Calculated properties

## LaBi (lanthanum bismuthide) [P4/mmm]
HSE06 results
remark: doubtful
Fermi-surface average of v_F: 2.430 10⁵ m/s

## NiFe [Pm-3m]
mBEEF results
remark: doubtful
Fermi-surface average of v_F: 3.117 10⁵ m/s

## Ti [P6/mmm], -0.5% uniaxial strain along [0001]
HSE12s results
Fermi-surface average of v_F: 2.050 10⁵ m/s
strain-induced change in total energy: 0.394 meV/atom
tension-positive uniaxial stress: -1.604 GPa

## ScPt2Ga [P4/mmm]
PBEsol+SOC results
remark: doubtful
Fermi-surface average of v_F: 6.269 10⁵ m/s

## V2MoNi [P4/mmm], at 1.5 GPa
LDA results
remark: doubtful
Fermi-surface average of v_F: 2.423 10⁵ m/s

## AgCu [P4/mmm]
LDA results
remark: doubtful
Fermi-surface average of v_F: 12.16 10⁵ m/s

## L12 zirconium trialuminide
r2SCAN results
remark: doubtful
Fermi-surface average of v_F: 7.497 10⁵ m/s

## PuRh3 [Pm-3m]
r2SCAN results
Fermi-surface average of v_F: 1.727 10⁵ m/s

## Sn3Ga [Pm-3m]
HISS results
remark: doubtful
Fermi-surface average of v_F: 9.673 10⁵ m/s

## HfN (hafnium nitride) [P6_3/mmc], -1.5% strain applied along the [0001] axis
HSE06 results
remark: doubtful
Fermi-surface average of v_F: 8.311 10⁵ m/s

## NbAu2 [P6/mmm], +2% biaxial strain in the (0001) plane
rMS-RPBEl results
remark: doubtful
Fermi-surface average of v_F: 5.757 10⁵ m/s

## rock-salt zinc telluride
PBEsol results
remark: doubtful
Fermi-surface average of v_F: 6.795 10⁵ m/s

## ZrTe [P-6m2], +1.5% uniaxial strain along [1-100]
AM05 results
Fermi-surface average of v_F: 2.564 10⁵ m/s

## MgSc2Fe [P4/mmm]
TM results
remark: doubtful
Fermi-surface average of v_F: 3.271 10⁵ m/s

## B2 cobalt monosilicide, +0.8% strain applied along the [001] axis
r2SCAN results
Fermi-surface average of v_F: 2.590 10⁵ m/s
spin polarization ratio near the Fermi energy: -64.54 %
maximum atom-resolved spin moment: 0.942 μB
strain-induced change in total energy: 0.513 meV/atom
tension-positive uniaxial stress: 1.879 GPa

## AuCuIn2 [P-6m2]
HSE06 results
remark: doubtful
Fermi-surface average of v_F: 11.57 10⁵ m/s